Computed values

α-BeCl2 (Ibam), Br substituting for Cl, 1 in 20; PET-OMat-S+D3(BJ) (machine-learned potential); energy of substitution: 0.63 eV
ZB InP, Sn replacing In, 1 in 16; r2SCAN (remark: doubtful); energy of substitution: 1.57 eV
ordered Sn0.125Si0.375Ge0.5 (P3m1, trigonal), Bi replacing Ge (site 2 of 4), 1 in 16; r2SCAN (remark: doubtful: it includes the strain energy of another functional's geometry); energy of substitution: 1.41 eV
ordered InP0.5Sb0.5 (R3m, rhombohedral), Cd replacing In (next to 1 P and 3 Sb), 1 in 14; PET-OMAD-S (machine-learned potential); energy of substitution: 0.48 eV
In5P2As3 (Cm), C substituting for P (site 2 of 2), 1 in 6; PBEsol (remark: doubtful); energy of substitution: 3.26 eV
Hg2AsI (R3m, rhombohedral), Te replacing As, 1 in 7; PBEsol; energy of substitution: -0.08 eV
Mo3CrN4 (P-3m1), In substituting for Cr, 1 in 4; PBEsol; energy of substitution: 3.98 eV
MoTaSe3Te (P3m1, trigonal), Sb replacing Te, 1 in 4; MACE-MPA-0 (machine-learned potential) (remark: doubtful: it includes the strain energy of another functional's geometry); energy of substitution: 0.60 eV